Simulation summary

r2SCAN molecular dynamics predicts that one impact of a neutral 15 eV Ar atom on H-terminated Si(100)-(2×1) (one H per dimer atom) (incident along the surface normal, impact point 0.1 Å from the centre of the widest gap among the topmost atoms, path 1.91 Å from Si at 1.2 Å below the top and 0.15 Å from Si at 2.5 Å below the top, substrate at 0 K, depths relative to the highest host atom, positive downward) (remark: one trajectory, not a mean) has a nearest-neighbor distance of the projectile at t = 50.3 fs of 1.84 angstrom, a nearest-neighbor distance of the projectile at t = 59.1 fs of 1.98 angstrom, a nearest-neighbor distance of the projectile at t = 142.7 fs of 3.20 angstrom, a nearest-neighbor distance of the projectile at t = 268.1 fs of 2.38 angstrom, a nearest-neighbor distance of the projectile at t = 382.5 fs of 2.90 angstrom and a nearest-neighbor distance of the projectile at t = 448.5 fs of 2.96 angstrom.